r2SCAN+D3(BJ)-ATM predicts that NaIrS₂ (#160) has a hole effective mass (harmonic mean over directions) of 1.005 m0.
PET-OMat-S (machine-learned potential) predicts that CdZn₂Se₂Te (#156) (remark: without LO-TO splitting) has a highest Γ-point phonon frequency of 204 cm^-1.
WC gives In2S (P-3m1) a DOS near E_F (about ±0.2 eV) of 0.299 states/eV per atom and an average band velocity magnitude at E_F of 7.946 10⁵ m/s.
DFT-HSE06 gives SiMoO₅ (#15) an average distance from Mo to its 6 nearest neighbors of 1.883 Å.
PET-OMat-S (machine-learned potential) gives Pd7Al (Fm-3m) a wavenumber of the lowest-lying optical phonon at the Brillouin zone centre (negative if imaginary) of 45.03 cm^-1.
DFT-HSE06 predicts that RaSrMgMoO₆ (#216) has a calculated lowest direct bandgap of 3.608 eV, a Hill-averaged shear modulus G_H of 77.50 GPa, a Young's modulus E in the Hill approximation of 194.8 GPa, an elastic modulus C11 of 214.4 GPa, an elastic modulus C12 of 93.40 GPa and an elastic modulus C44 of 91.46 GPa.
MACE-MPA-0 (machine-learned potential) gives YZr2N3 (P-3m1) an E_f of -1.8 eV per atom.
r2SCAN+SOC predicts that HfZrRu₂Sb₂ (#115) has a V/N of 21 Å^3/atom.
rev-vdW-DF2 predicts that TaVWRu (P4mm) (-4.5% uniaxial strain along [110], other dimensions held) has a DOS near E_F (about ±0.2 eV) of 0.498 states/eV per atom, an average band velocity magnitude at E_F of 3.577 10⁵ m/s, a strain energy of 39.34 meV per atom and a σ_uniaxial (tensile > 0) of -20.55 GPa.
DFT-r2SCAN predicts that Pb₃MgS₄ (#166) has a V/N of 24 Å^3/atom.
r2SCANh predicts that NbRuAs (F-43m) (on the lattice of NbRuSb) has a calculated E_g of 1.2 eV.
HISS+SOC gives Pt₂Ni₂AgIrAl₆ (#107) (remark: doubtful: the cell and its end members may not have kept one structure) a ΔE_mix vs. P4mm PtNiAgAl₃ and P4mm PtNiIrAl₃ of 31.49 meV per atom.